Relaxed structures from a DFT study of a Ga vacancy near the interface of SiO2 on GaN(1-100)

They can include metastable forms and reference structures, such as a clean host or a free molecule. Learned potentials proposed many of the starting structures, and made any amorphous part.

A periodic cell (Ga79H4N80O70Si35, charge -1), relaxed in r2SCAN:
268
Lattice="12.7344 0 0 0 10.3688 0 -0.7418 0.9081 25.2844" pbc="T T T"
N 10.915 4.834 0.498
N 1.434 10.11 0.464
Ga 1.465 2.87 0.626
N 1.425 4.807 0.649
N 4.584 4.876 0.613
Ga 1.345 8.123 0.603
N 10.75 9.766 0.631
Ga 12.319 0.625 0.708
N 7.708 4.614 0.698
Ga 10.931 7.862 0.741
Ga 7.76 8.02 0.688
Ga 4.621 2.912 0.783
Ga 4.545 8.104 0.79
N 4.6 10.055 0.783
N 7.699 9.987 0.853
Ga 7.78 2.706 0.962
Ga 12.496 5.396 1.496
Ga 2.919 0.324 1.643
N -0.032 2.221 1.617
Ga 9.356 5.311 1.573
Ga 6.181 5.447 1.648
Ga 2.977 5.533 1.583
N 12.576 7.372 1.626
Ga 9.356 0.195 1.728
N 3.018 2.273 1.666
N 9.315 7.275 1.67
N 6.16 7.395 1.668
N 2.91 7.479 1.65
Ga 6.149 0.282 1.798
N 6.113 2.221 1.824
N 9.284 2.074 1.85
Ga 12.517 2.799 3.406
N 2.982 4.837 3.422
N 12.525 4.775 3.376
Ga 12.542 8.06 3.44
Ga 9.386 2.812 3.548
Ga 2.971 2.876 3.488
N 6.159 4.815 3.492
N 9.351 4.764 3.456
Ga 6.166 8.018 3.511
Ga 9.355 7.964 3.49
Ga 2.937 8.058 3.488
N 2.961 10.014 3.466
N 12.532 9.963 3.522
Ga 6.162 2.86 3.6
N 9.35 9.91 3.55
N 6.154 9.967 3.584
Ga 1.361 5.44 4.341
Ga 7.777 0.237 4.446
Ga 10.977 0.219 4.388
Ga 1.343 0.266 4.367
Ga 4.537 0.266 4.427
N 1.386 2.226 4.401
N 10.977 2.182 4.438
Ga 7.775 5.426 4.397
Ga 10.963 5.415 4.353
Ga 4.553 5.463 4.391
N 1.376 7.387 4.425
N 4.543 7.41 4.415
N 7.753 7.37 4.436
N 10.965 7.358 4.407
N 4.543 2.222 4.455
N 7.761 2.194 4.488
Ga 1.378 2.848 6.225
Ga 10.959 2.834 6.247
N 1.379 4.804 6.207
N 4.567 4.812 6.238
N 7.77 4.797 6.25
N 10.952 4.791 6.221
Ga 1.384 8.037 6.248
Ga 10.966 8.021 6.234
N 1.396 9.989 6.242
Ga 7.774 2.843 6.291
Ga 4.562 2.857 6.268
Ga 4.553 8.035 6.256
Ga 7.764 8.022 6.261
N 4.555 9.986 6.261
N 7.762 9.972 6.285
N 10.946 9.97 6.265
Ga 2.962 5.448 7.14
Ga 6.171 5.443 7.147
N -0.197 2.199 7.178
N 2.969 2.211 7.162
N 6.164 2.208 7.18
N 9.369 2.203 7.204
Ga -0.202 5.438 7.153
Ga 9.372 5.431 7.155
N -0.185 7.389 7.215
N 2.967 7.399 7.212
N 6.15 7.393 7.175
N 9.372 7.382 7.168
Ga -0.193 10.609 7.159
Ga 2.965 10.625 7.167
Ga 6.155 10.621 7.156
Ga 9.367 10.614 7.169
Ga -0.204 2.843 8.994
Ga 2.978 2.85 8.975
Ga 9.366 2.845 9.032
Ga 6.179 2.854 8.998
N -0.205 4.801 9.008
N 2.968 4.808 8.984
N 6.181 4.806 8.993
N 9.371 4.795 9.008
Ga 6.152 8.032 9.005
Ga 9.384 8.028 8.989
N -0.188 9.974 9.009
N 2.976 9.982 9.006
N 6.156 9.981 8.991
N 9.365 9.983 9.013
Ga -0.166 8.026 9.059
Ga 2.969 8.037 9.059
N 1.391 2.186 9.881
N 4.583 2.198 9.881
Ga 7.78 5.421 9.924
Ga 1.383 5.462 9.919
Ga 4.574 5.455 9.874
N 7.774 7.374 9.866
Ga 1.396 10.588 9.946
Ga 4.566 10.607 9.916
Ga 7.75 10.637 9.88
Ga 10.964 10.618 9.921
N 7.758 2.223 9.96
N 10.955 2.21 9.969
Ga 10.945 5.42 9.961
N 4.563 7.404 9.992
N 10.966 7.375 9.963
N 1.415 7.407 10.094
Ga 7.787 8.053 11.645
Ga 1.408 2.873 11.654
Ga 4.582 2.861 11.671
N 1.376 4.835 11.738
N 4.585 4.817 11.68
N 4.55 9.974 11.743
N 7.738 9.996 11.686
N 10.972 9.965 11.746
Ga 7.744 2.849 11.811
Ga 10.973 2.852 11.806
N 7.798 4.791 11.783
N 10.919 4.801 11.827
Ga 10.973 8.014 11.779
N 1.408 9.939 11.778
Ga 4.59 8.039 11.85
Ga 1.423 8.017 12.021
N 2.987 2.242 12.545
N -0.12 2.149 12.65
Ga 3.006 5.424 12.646
Ga 6.169 5.399 12.647
N 6.267 7.355 12.622
Ga 9.344 10.596 12.602
N 6.126 2.157 12.728
N 9.361 2.162 12.667
N 9.332 7.441 12.655
Ga -0.178 10.544 12.721
Ga 2.982 10.626 12.736
Ga 6.152 10.562 12.675
Ga -0.2 5.361 12.773
Ga 9.338 5.46 12.795
N -0.231 7.313 12.917
N 3.116 7.371 13.118
H 9.369 2.433 13.654
Si 2.965 2.891 14.181
O 6.034 4.437 14.184
O 2.956 4.477 14.162
O 6.098 9.558 14.206
O 9.192 9.791 14.204
H 2.9 10.311 14.216
Si 0.106 2.756 14.283
Si 5.822 2.863 14.328
O -0.203 4.327 14.288
Si 6.384 7.986 14.268
Si 9.232 8.193 14.265
O -0.186 9.587 14.288
Si 12.166 8.053 14.525
O 9.28 5.119 14.584
O 1.588 2.358 14.842
O 4.344 2.377 14.842
Si 3.644 7.461 14.891
O 7.84 7.639 14.914
O 5.23 7.085 14.96
O 10.615 7.752 14.954
O 11.838 1.817 15.119
O 6.777 2.207 15.424
O 3.676 8.904 15.673
O 0.165 7.319 15.759
O 2.877 6.43 15.87
Si 9.262 4.655 16.117
O 10.085 3.27 16.204
Si 11.237 2.232 16.546
O 7.805 4.222 16.672
Si 7.197 2.748 16.89
O 9.836 5.652 17.247
O 10.653 0.919 17.272
O 8.089 1.504 17.349
Si 3.895 9.168 17.272
Si 0.108 7.546 17.377
O -0.37 2.935 17.455
Si 2.804 6.405 17.502
O 0.429 9.123 17.532
O 2.805 10.316 17.621
O 6.085 2.967 18.026
O 1.257 6.557 17.953
O 3.616 7.726 17.978
O 5.296 9.627 17.966
Si 9.338 1.046 18.209
O 3.442 5.094 18.2
O 11.497 7.275 18.215
Si 1.429 10.012 18.42
Si 10.155 6.456 18.606
O 9.052 9.991 18.831
O 0.725 0.999 18.869
Si 0.323 2.552 18.864
O 1.592 3.485 19.011
O 8.9 7.425 18.951
O 9.592 2.232 19.279
Si 3.045 4.015 19.362
Si 5.657 2.546 19.523
O 4.058 2.768 19.48
Si 5.642 9.829 19.567
O 1.82 9.106 19.674
O 6.036 1.009 19.815
Si 8.555 8.782 19.755
O 10.422 5.58 19.965
O 6.946 8.932 19.983
O 12.056 2.827 20.087
Si 10.597 2.324 20.55
O 4.328 9.531 20.488
O 6.368 3.419 20.698
O 3.026 4.677 20.827
O 3.258 7.22 20.821
Si 2.91 8.781 20.803
O 10.711 0.821 21.095
O 8.128 5.34 21.148
O 9.474 8.841 21.102
O 5.418 5.801 21.164
Si 9.725 5.052 21.349
O 9.979 3.455 21.517
Si 6.645 4.79 21.518
Si 3.824 5.895 21.5
O -0.618 8.942 21.7
Si 10.682 9.716 21.765
O 2.089 9.124 22.138
O 10.35 5.715 22.72
Si 0.598 9.303 22.758
O 0.33 10.907 23.014
O 6.636 4.685 23.136
O 3.469 5.857 23.085
O 10.398 9.989 23.314
O 2.685 0.928 23.726
O 8.252 11.177 23.723
O 5.467 11.129 23.849
O 8.286 6.537 23.923
Si 1.151 1.335 24.146
Si 9.884 6.373 24.143
O 5.648 6.836 24.11
O 0.537 8.483 24.142
Si 9.811 11.182 24.213
O 10.765 2.093 24.32
O 0.914 2.912 24.304
Si 6.894 5.833 24.25
Si 4.053 6.664 24.355
Si 6.903 1.224 24.515
Si 4.055 1.34 24.457
O 4.094 2.937 24.516
O 10.487 7.819 24.452
O 3.503 8.148 24.498
H 7.152 8.713 24.466
O 6.976 2.794 24.66
H 0.687 6.095 24.982

A periodic cell (Ga79H4N80O70Si35, charge -1), relaxed in r2SCAN:
268
Lattice="12.7344 0 0 0 10.3688 0 -0.7418 0.9081 25.2844" pbc="T T T"
N 10.905 5.025 0.367
Ga 1.397 2.723 0.499
N 1.569 9.944 0.542
N 1.399 4.681 0.612
N 4.584 4.813 0.595
Ga 1.436 7.972 0.586
N 7.731 4.633 0.694
Ga 10.919 7.882 0.653
Ga 7.774 8.036 0.679
Ga 4.597 2.845 0.762
Ga 4.582 8.042 0.799
N 10.909 9.823 0.806
N 4.692 9.993 0.808
N 7.753 9.996 0.907
Ga 7.772 2.737 1.031
N 12.452 1.921 1.158
Ga 12.454 5.39 1.376
Ga 9.399 5.334 1.504
Ga 12.622 10.408 1.522
N 2.933 2.201 1.628
Ga 2.968 5.419 1.552
Ga 6.191 5.413 1.631
N 9.323 7.316 1.648
N 12.587 7.368 1.568
Ga 3.039 0.254 1.653
N 2.953 7.364 1.659
N 6.185 7.359 1.669
Ga 9.363 0.24 1.806
Ga 6.195 0.282 1.831
N 9.299 2.094 1.831
N 6.063 2.212 1.852
Ga 12.371 2.786 3.272
N 12.48 4.731 3.276
Ga 2.928 2.82 3.442
N 2.962 4.773 3.406
N 9.329 4.759 3.418
Ga 12.535 7.952 3.406
N 12.552 9.921 3.41
Ga 9.315 2.799 3.52
N 6.14 4.789 3.486
Ga 9.34 7.945 3.463
Ga 2.942 7.986 3.476
Ga 6.166 7.984 3.505
N 2.974 9.949 3.472
Ga 6.114 2.837 3.614
N 6.155 9.933 3.605
N 9.345 9.883 3.591
N 1.274 2.179 4.269
Ga 1.33 5.375 4.285
Ga 10.928 5.381 4.309
Ga 1.365 0.223 4.351
Ga 4.54 0.225 4.436
Ga 10.96 0.189 4.379
N 10.934 2.143 4.395
Ga 4.534 5.42 4.374
Ga 7.76 5.402 4.376
N 1.358 7.33 4.398
N 7.75 7.343 4.431
N 10.964 7.329 4.383
N 4.538 7.367 4.413
Ga 7.764 0.222 4.466
N 4.481 2.179 4.45
N 7.716 2.174 4.502
Ga 1.32 2.808 6.146
Ga 10.927 2.808 6.212
N 1.345 4.761 6.158
N 4.543 4.777 6.226
N 7.745 4.772 6.239
N 10.927 4.761 6.185
Ga 1.363 7.989 6.223
Ga 4.538 7.997 6.248
Ga 10.95 7.981 6.214
N 10.948 9.936 6.231
N 1.366 9.95 6.2
Ga 4.521 2.823 6.255
Ga 7.736 2.82 6.288
Ga 7.746 7.992 6.251
N 4.536 9.948 6.265
N 7.743 9.941 6.295
N 2.905 2.178 7.117
N 12.506 2.169 7.139
Ga 2.931 5.409 7.109
Ga 6.148 5.412 7.14
Ga 9.347 5.402 7.136
Ga 12.506 5.403 7.122
Ga -0.21 10.582 7.143
Ga 2.938 10.591 7.144
Ga 9.355 10.586 7.149
N 6.123 2.18 7.178
N 9.346 2.175 7.182
N -0.202 7.355 7.195
N 2.941 7.362 7.191
N 6.133 7.361 7.169
N 9.36 7.354 7.152
Ga 6.134 10.592 7.158
Ga 2.933 2.821 8.942
Ga -0.235 2.821 8.961
Ga 6.142 2.829 8.992
Ga 9.333 2.821 9.012
N -0.232 4.778 8.98
N 2.938 4.779 8.955
N 6.156 4.782 8.993
N 9.344 4.771 8.993
Ga -0.189 8 9.04
Ga 2.944 8.009 9.039
Ga 6.13 8.002 8.998
Ga 9.362 8.002 8.974
N -0.212 9.949 8.984
N 2.944 9.956 8.982
N 6.129 9.952 8.988
N 9.344 9.958 8.99
N 1.351 2.165 9.86
N 4.536 2.174 9.862
N 7.726 2.201 9.95
N 10.926 2.19 9.939
Ga 1.358 5.441 9.895
Ga 4.54 5.427 9.864
Ga 7.759 5.394 9.927
Ga 10.919 5.4 9.941
N 7.756 7.347 9.856
N 10.945 7.354 9.945
Ga 1.368 10.568 9.925
Ga 4.534 10.582 9.9
Ga 7.726 10.613 9.864
Ga 10.938 10.598 9.898
N 4.535 7.377 9.977
N 1.391 7.386 10.074
Ga 1.361 2.86 11.636
Ga 7.766 8.026 11.635
Ga 4.533 2.836 11.658
N 1.351 4.825 11.712
N 4.547 4.794 11.674
N 10.94 9.948 11.719
N 4.517 9.95 11.726
N 7.711 9.971 11.668
Ga 7.703 2.827 11.807
Ga 10.931 2.843 11.773
N 7.781 4.77 11.801
N 10.895 4.791 11.806
Ga 4.563 8.014 11.837
Ga 10.95 7.999 11.761
N 1.375 9.927 11.754
Ga 1.402 8.006 12.002
N 2.934 2.218 12.524
N -0.181 2.144 12.629
N 9.327 2.141 12.641
Ga 6.135 5.369 12.645
N 6.243 7.327 12.605
N 9.315 7.421 12.648
Ga 9.315 10.577 12.582
N 6.078 2.132 12.72
Ga -0.222 5.369 12.743
Ga 2.972 5.406 12.654
Ga -0.213 10.544 12.685
Ga 6.123 10.538 12.655
Ga 2.947 10.605 12.717
Ga 9.334 5.44 12.822
N -0.251 7.324 12.903
N 3.094 7.363 13.11
H 9.356 2.406 13.627
Si 2.884 2.854 14.166
O 2.88 4.441 14.158
O 5.98 4.401 14.18
Si 6.369 7.962 14.249
O 6.088 9.534 14.184
O 9.156 9.778 14.185
H 2.864 10.271 14.194
Si 0.021 2.769 14.257
Si 5.753 2.828 14.328
O -0.183 4.354 14.253
Si 9.215 8.182 14.253
O -0.237 9.625 14.268
Si 12.148 8.082 14.507
O 9.467 5.105 14.62
O 1.493 2.297 14.79
O 4.268 2.344 14.823
O 5.211 7.072 14.946
Si 3.633 7.482 14.89
O 7.825 7.603 14.889
O 10.604 7.764 14.944
O 11.614 1.987 15.095
O 6.686 2.156 15.434
O 0.177 7.392 15.745
O 3.702 8.921 15.684
O 2.853 6.452 15.854
Si 9.34 4.804 16.201
O 7.89 4.174 16.5
Si 11.364 2.401 16.638
O 10.403 3.671 16.66
Si 7.281 2.732 16.82
O 8.294 1.547 17.171
O 0.054 2.816 17.265
O 9.509 5.983 17.307
Si 3.911 9.183 17.29
Si 0.109 7.615 17.363
O 10.798 1.154 17.496
Si 2.791 6.431 17.488
O 0.416 9.195 17.544
O 2.812 10.326 17.639
O 1.249 6.614 17.939
O 3.634 7.73 17.965
O 5.296 9.639 18.025
O 6.298 2.963 18.059
O 3.428 5.112 18.164
O 11.486 7.319 18.158
Si 9.375 1.178 18.277
Si 1.444 10.031 18.458
Si 10.123 6.614 18.67
Si 0.434 2.561 18.816
O 9.038 10.13 18.898
O 0.812 1.013 19.028
O 1.647 3.51 19.157
O 4.144 2.781 19.323
Si 3.128 4.025 19.342
O 9.055 7.642 19.309
O 9.402 2.341 19.407
Si 5.732 2.574 19.512
Si 5.627 9.86 19.631
O 1.827 9.052 19.658
O 11.951 2.999 19.757
O 6.034 1.037 19.861
O 10.471 5.623 19.923
Si 8.581 9.028 19.976
O 6.95 9.024 20.094
Si 10.617 2.478 20.486
O 4.297 9.548 20.533
O 6.368 3.465 20.708
O 3.23 4.629 20.822
O 3.325 7.18 20.757
Si 2.904 8.722 20.797
O 10.933 0.992 20.993
O 8.198 5.341 21.105
O 5.527 5.882 21.216
Si 9.803 5.169 21.348
O 9.341 9.335 21.393
Si 6.725 4.822 21.521
Si 3.923 5.9 21.494
O 10.166 3.587 21.57
O 11.95 9.02 21.859
Si 10.7 10.074 21.956
O 2.016 8.932 22.117
O 10.36 5.942 22.673
Si 0.563 9.188 22.789
O 6.756 4.678 23.133
O 3.479 5.851 23.056
O 0.452 10.791 23.062
O 10.679 10.795 23.416
O 2.78 11.095 23.779
O 8.246 6.654 23.883
O 5.59 11.101 23.877
O 8.499 1.276 24.079
Si 9.863 6.645 24.091
O 5.64 6.796 24.108
O 0.514 8.321 24.147
Si 1.256 1.188 24.199
O 0.997 2.761 24.231
Si 6.929 5.846 24.245
O 10.293 8.198 24.203
Si 4.053 6.622 24.349
H 7.102 8.781 24.445
Si 4.138 1.258 24.464
O 3.996 2.848 24.501
O 3.496 8.106 24.508
Si 6.959 1.324 24.622
Si 10.043 1.261 24.626
O 6.672 2.864 24.75
H 0.681 5.965 24.943
O 10.819 2.72 25.151

A periodic cell (Ga79H4N80O70Si35, charge -1), relaxed in r2SCAN:
268
Lattice="12.7344 0 0 0 10.3688 0 -0.7418 0.9081 25.2844" pbc="T T T"
Ga 8.81 2.681 0.206
N 10.908 4.987 0.352
N 7.892 4.524 0.59
N 4.609 4.791 0.611
Ga 1.383 8.029 0.614
Ga 10.92 7.982 0.614
N 1.428 10.01 0.611
N 10.801 9.954 0.606
Ga 1.364 2.804 0.65
Ga 4.622 2.844 0.737
N 1.413 4.747 0.653
Ga 7.729 7.959 0.709
Ga 4.565 8.001 0.813
N 4.588 9.959 0.847
N 7.641 9.899 0.932
Ga 12.45 5.412 1.413
Ga 12.459 0.265 1.481
Ga 9.417 5.385 1.504
Ga 6.272 5.279 1.6
Ga 2.988 5.445 1.582
N 9.347 7.348 1.639
N 12.535 7.398 1.569
Ga 2.954 0.259 1.693
N 12.67 2.132 1.68
N 2.982 2.212 1.671
N 6.168 7.261 1.685
N 2.922 7.387 1.668
Ga 9.295 0.144 1.76
Ga 6.131 0.251 1.841
N 9.24 2.014 1.879
N 5.96 2.133 1.88
N 12.507 4.791 3.333
Ga 12.496 2.83 3.415
N 2.978 4.787 3.427
N 9.358 4.778 3.404
Ga 12.519 8.001 3.405
N 12.498 9.96 3.378
Ga 2.964 2.83 3.489
Ga 9.335 2.833 3.523
N 6.178 4.762 3.478
Ga 9.349 7.947 3.477
Ga 2.937 8.005 3.491
Ga 6.162 7.952 3.503
N 2.947 9.963 3.506
Ga 6.17 2.823 3.593
N 6.138 9.905 3.619
N 9.336 9.886 3.571
Ga 1.349 5.417 4.315
Ga 10.952 5.407 4.332
Ga 1.327 0.245 4.357
Ga 4.532 0.225 4.447
Ga 10.946 0.224 4.377
N 1.361 2.201 4.402
N 10.944 2.183 4.42
Ga 4.562 5.416 4.371
Ga 7.782 5.401 4.376
N 7.758 7.339 4.432
N 1.349 7.369 4.405
N 4.537 7.362 4.42
N 10.961 7.353 4.398
Ga 7.755 0.207 4.456
N 4.529 2.182 4.466
N 7.753 2.167 4.489
Ga 1.361 2.832 6.22
Ga 10.933 2.825 6.235
N 1.363 4.788 6.187
N 4.562 4.785 6.229
N 7.762 4.775 6.236
N 10.936 4.78 6.203
Ga 1.365 8.011 6.234
Ga 10.953 8.005 6.225
N 1.358 9.967 6.212
N 10.943 9.959 6.232
Ga 4.55 2.832 6.271
Ga 7.756 2.823 6.288
Ga 4.543 8.004 6.252
Ga 7.752 7.999 6.254
N 7.748 9.948 6.291
N 4.537 9.955 6.276
Ga 2.951 5.427 7.121
Ga 6.164 5.419 7.143
Ga 9.357 5.416 7.146
Ga 12.517 5.423 7.136
N 2.948 2.189 7.156
N 6.151 2.186 7.182
N 9.351 2.186 7.197
N 12.515 2.188 7.162
N -0.201 7.375 7.204
N 2.948 7.378 7.197
N 6.141 7.369 7.171
N 9.363 7.367 7.159
Ga 2.938 10.602 7.152
Ga 6.14 10.598 7.161
Ga 9.355 10.598 7.155
Ga 12.521 10.602 7.152
Ga -0.23 2.835 8.978
Ga 2.955 2.835 8.967
Ga 6.158 2.838 8.998
Ga 9.338 2.832 9.023
N -0.224 4.792 8.99
N 2.952 4.793 8.967
N 6.167 4.79 8.995
N 9.35 4.782 9
Ga -0.184 8.015 9.047
Ga 2.951 8.022 9.046
Ga 6.137 8.012 9.001
Ga 9.366 8.014 8.981
N -0.211 9.964 8.993
N 2.949 9.967 8.99
N 6.137 9.961 8.991
N 9.346 9.969 8.996
N 1.363 2.177 9.864
N 4.558 2.183 9.874
N 10.929 2.2 9.948
Ga 4.553 5.439 9.87
Ga 7.766 5.405 9.934
Ga 10.927 5.413 9.945
Ga 1.367 5.454 9.9
N 7.76 7.357 9.862
Ga 1.373 10.581 9.93
Ga 4.542 10.592 9.905
Ga 7.731 10.623 9.873
Ga 10.94 10.609 9.906
N 7.735 2.211 9.962
N 4.543 7.389 9.98
N 10.949 7.366 9.95
N 1.397 7.398 10.077
Ga 1.369 2.872 11.636
Ga 7.77 8.036 11.642
Ga 4.545 2.847 11.666
N 1.357 4.836 11.716
N 4.556 4.805 11.68
N 4.524 9.96 11.73
N 7.716 9.982 11.676
N 10.942 9.957 11.726
Ga 7.708 2.836 11.818
Ga 10.933 2.852 11.778
N 7.785 4.779 11.806
N 10.903 4.799 11.804
Ga 4.57 8.025 11.838
Ga 10.953 8.009 11.765
N 1.379 9.936 11.758
Ga 1.406 8.015 12.003
N 2.942 2.228 12.522
N -0.173 2.151 12.618
N 6.247 7.337 12.611
Ga 9.32 10.587 12.592
N 6.083 2.143 12.728
N 9.332 2.151 12.651
Ga -0.217 5.375 12.747
Ga 2.978 5.415 12.653
Ga 6.141 5.38 12.652
N 9.319 7.428 12.651
Ga 6.128 10.549 12.664
Ga -0.208 10.551 12.688
Ga 2.953 10.615 12.718
Ga 9.344 5.447 12.814
N -0.247 7.33 12.903
N 3.098 7.373 13.105
H 9.364 2.421 13.636
Si 0.024 2.768 14.247
Si 2.882 2.862 14.163
O 2.876 4.449 14.156
O 5.977 4.414 14.186
O 6.094 9.543 14.193
O 9.157 9.782 14.193
H 2.872 10.285 14.195
Si 5.746 2.841 14.331
O -0.183 4.352 14.254
Si 6.372 7.97 14.255
Si 9.218 8.186 14.257
O -0.23 9.628 14.27
Si 12.151 8.085 14.506
O 9.511 5.074 14.598
O 1.495 2.297 14.781
O 4.261 2.355 14.826
Si 3.631 7.492 14.879
O 7.829 7.603 14.892
O 10.607 7.768 14.945
O 5.209 7.085 14.95
O 11.618 1.96 15.063
O 6.662 2.161 15.44
O 0.178 7.388 15.74
O 3.685 8.928 15.678
O 2.845 6.459 15.834
Si 9.384 4.765 16.174
O 7.92 4.165 16.466
Si 11.382 2.344 16.615
O 10.434 3.624 16.647
Si 7.297 2.736 16.805
O 8.309 1.54 17.107
O 0.087 2.724 17.232
O 9.569 5.943 17.267
Si 3.902 9.178 17.284
Si 0.112 7.608 17.358
O 10.802 1.095 17.461
Si 2.792 6.426 17.465
O 0.423 9.186 17.543
O 2.808 10.316 17.657
O 1.25 6.6 17.927
O 3.639 7.718 17.956
O 5.292 9.642 18
O 6.347 2.986 18.069
O 3.437 5.104 18.124
Si 9.369 1.146 18.223
O 11.487 7.332 18.157
Si 1.447 9.999 18.479
Si 10.127 6.599 18.636
Si 0.462 2.519 18.79
O 8.975 10.103 18.816
O 0.821 0.975 19.071
O 1.692 3.455 19.107
O 8.991 7.598 19.197
O 9.403 2.326 19.337
Si 3.142 4.041 19.323
O 4.2 2.836 19.373
Si 5.783 2.579 19.518
Si 5.616 9.869 19.604
O 11.967 3.008 19.692
O 1.837 8.983 19.651
O 6.068 1.032 19.825
O 10.481 5.646 19.914
Si 8.539 8.98 19.88
O 6.915 8.989 20.055
Si 10.631 2.463 20.402
O 4.275 9.622 20.508
O 6.444 3.419 20.737
O 10.957 0.947 20.83
O 3.161 4.717 20.775
Si 2.903 8.784 20.835
O 3.396 7.267 20.921
O 8.221 5.339 21.111
Si 9.83 5.15 21.331
O 5.531 5.803 21.264
O 9.355 9.257 21.262
O 10.185 3.563 21.495
Si 6.768 4.782 21.543
Si 3.926 5.897 21.532
O 11.948 9.036 21.837
Si 10.671 10.057 21.816
O 1.988 9.115 22.114
O 10.399 5.905 22.668
Si 0.523 9.275 22.805
O 3.486 5.774 23.092
O 0.264 10.857 23.13
O 6.844 4.638 23.165
O 10.456 10.825 23.218
O 8.28 6.704 23.796
O 8.069 10.976 23.844
O 5.332 10.977 23.894
O 2.565 11.15 23.858
Si 9.892 6.642 24.061
O 5.645 6.756 24.095
Si 6.979 5.885 24.208
O 10.351 8.179 24.215
O 0.532 8.399 24.157
Si 9.544 1.186 24.299
Si 1.054 1.254 24.282
O 0.77 2.823 24.353
Si 4.059 6.583 24.363
Si 3.953 1.228 24.512
O 3.938 2.825 24.492
O 9.453 2.782 24.462
O 3.496 8.063 24.512
H 7.005 8.661 24.489
Si 6.733 1.098 24.59
O 6.658 2.672 24.792
H 0.703 6.001 24.974
